{"compound": "strontium tellurite", "space_group": "P2₁/c", "system": "n-type conduction", "method": "r²SCAN + spin-orbit coupling", "thermopower S with 1e+18 carriers/cm³ at 900 K [uV/K]": -696, "thermopower S with 1e+19 carriers/cm³ at 900 K [uV/K]": -498, "thermopower S with 1e+20 carriers/cm³ at 900 K [uV/K]": -301, "thermopower S with 1e+21 carriers/cm³ at 900 K [uV/K]": -122}
{"compound": "cubic tin monotelluride", "system": "n-type conduction", "method": "r²SCAN + spin-orbit coupling", "remark": "The undoped crystal's own electrons and holes change the coefficient by 10 μV/K or more up to 10¹⁸ per cm³ at 300 K, up to 10¹⁹ at 600 K and up to 10²⁰ at 900 K, and the second set's often at heavier doping and lower temperature too. Those values, of which some even have their sign reversed, hang on the gap, and on giving electrons and holes the same relaxation time. r2SCAN usually makes a gap too narrow. HSE06 gives these bands a gap of 0.06 eV", "thermopower S with 1e+18 carriers/cm³ at 900 K [uV/K]": 52, "thermopower S with 1e+19 carriers/cm³ at 900 K [uV/K]": 4, "thermopower S with 1e+20 carriers/cm³ at 900 K [uV/K]": -240, "thermopower S with 1e+21 carriers/cm³ at 900 K [uV/K]": -169}
{"compound": "Sr3Ca3As4P2", "space_group": "P-62m", "system": "electrons", "method": "HSE06 + spin-orbit coupling", "thermopower S with 1e+18 carriers/cm³ at 900 K [uV/K]": -387, "thermopower S with 1e+19 carriers/cm³ at 900 K [uV/K]": -397, "thermopower S with 1e+20 carriers/cm³ at 900 K [uV/K]": -220, "thermopower S with 1e+21 carriers/cm³ at 900 K [uV/K]": -98}
{"compound": "ZnIn2Se3S", "space_group": "P1", "system": "electrons", "method": "r²SCAN + spin-orbit coupling", "thermopower S with 1e+18 carriers/cm³ at 900 K [uV/K]": -414, "thermopower S with 1e+19 carriers/cm³ at 900 K [uV/K]": -225, "thermopower S with 1e+20 carriers/cm³ at 900 K [uV/K]": -84}
{"compound": "ordered Cd₀.₇₅Zn₀.₂₅Se", "space_group": "P4̄3m", "system": "n-type conduction", "method": "r²SCAN + spin-orbit coupling", "thermopower S with 1e+18 carriers/cm³ at 900 K [uV/K]": -358, "thermopower S with 1e+19 carriers/cm³ at 900 K [uV/K]": -177, "thermopower S with 1e+20 carriers/cm³ at 900 K [uV/K]": -62}
{"compound": "AlTaO4", "space_group": "Pbcn", "system": "electrons", "method": "HSE06 + spin-orbit coupling", "thermopower S with 1e+18 carriers/cm³ at 900 K [uV/K]": -730, "thermopower S with 1e+19 carriers/cm³ at 900 K [uV/K]": -532, "thermopower S with 1e+20 carriers/cm³ at 900 K [uV/K]": -334, "thermopower S with 1e+21 carriers/cm³ at 900 K [uV/K]": -145}
{"compound": "C1 Ca2 F2 N2", "space_group": "P3̄m1", "system": "n-type conduction", "method": "HSE06 + spin-orbit coupling", "thermopower S with 1e+18 carriers/cm³ at 900 K [uV/K]": -597, "thermopower S with 1e+19 carriers/cm³ at 900 K [uV/K]": -399, "thermopower S with 1e+20 carriers/cm³ at 900 K [uV/K]": -209, "thermopower S with 1e+21 carriers/cm³ at 900 K [uV/K]": -56}
{"compound": "barium zinc diphosphate", "space_group": "P1̄", "system": "n-type conduction", "method": "HSE06 + spin-orbit coupling", "thermopower S with 1e+18 carriers/cm³ at 900 K [uV/K]": -555, "thermopower S with 1e+19 carriers/cm³ at 900 K [uV/K]": -358, "thermopower S with 1e+20 carriers/cm³ at 900 K [uV/K]": -174}
{"compound": "lithium orthotellurate", "space_group": "R3̄", "system": "hole transport", "method": "HSE06 + spin-orbit coupling", "thermopower S with 1e+18 carriers/cm³ at 900 K [uV/K]": 875, "thermopower S with 1e+19 carriers/cm³ at 900 K [uV/K]": 677, "thermopower S with 1e+20 carriers/cm³ at 900 K [uV/K]": 478, "thermopower S with 1e+21 carriers/cm³ at 900 K [uV/K]": 278}
{"compound": "Cu2 Hg1 Se2 Si1 Te2", "space_group": "C2", "system": "n-type conduction", "method": "r²SCAN + spin-orbit coupling", "remark": "The undoped crystal's own electrons and holes change the coefficient by 10 μV/K or more up to 10¹⁸ per cm³ at 600 K and up to 10¹⁹ at 900 K, and the second set's often at heavier doping and lower temperature too. Those values hang on the gap, and on giving electrons and holes the same relaxation time. r2SCAN usually makes a gap too narrow. HSE06 gives these bands a gap of 0.76 eV", "thermopower S with 1e+18 carriers/cm³ at 900 K [uV/K]": -145, "thermopower S with 1e+19 carriers/cm³ at 900 K [uV/K]": -208, "thermopower S with 1e+20 carriers/cm³ at 900 K [uV/K]": -149}
{"compound": "Ge1 In1 S3", "space_group": "P3̄1m", "system": "hole transport", "method": "HSE06 + spin-orbit coupling", "thermopower S with 1e+18 carriers/cm³ at 900 K [uV/K]": 737, "thermopower S with 1e+19 carriers/cm³ at 900 K [uV/K]": 539, "thermopower S with 1e+20 carriers/cm³ at 900 K [uV/K]": 340, "thermopower S with 1e+21 carriers/cm³ at 900 K [uV/K]": 144}
{"compound": "K2NiF4-type Ba₂ZrS₄", "system": "hole transport", "method": "HSE06 + spin-orbit coupling", "thermopower S with 1e+18 carriers/cm³ at 900 K [uV/K]": 755, "thermopower S with 1e+19 carriers/cm³ at 900 K [uV/K]": 572, "thermopower S with 1e+20 carriers/cm³ at 900 K [uV/K]": 376, "thermopower S with 1e+21 carriers/cm³ at 900 K [uV/K]": 194}